r²SCAN run on amorphous form of In2O3, In atom (bonded to 6 O; 2.78 Å from the defect) at an O vacancy (charge +2; the missing O was bonded to 4 In; nearest metals In at 2.2 Å, In at 2.6 Å, In at 2.7 Å, In at 2.8 Å and In at 3.6 Å) (remark: not checked against measurements; a learned potential made the glass; includes a lasting rearrangement of the glass; without the cell's charged background, about 0.2 eV higher per unit of positive charge; with the core hole its sign may differ) finished: initial-state In 1s core-level shift (CLS) from the mean In binding energy in the defect-free film = 0.26 eV, initial-state In 1s core-level shift (CLS) from the same atom's binding energy in the pristine structure = 0.08 eV